Simulation summary

- bct Sn in I4/mmm, no. 139: r2SCAN meta-GGA ρλ figure of merit along the worst transport axis 6.72 ×10⁻¹⁶ Ω m²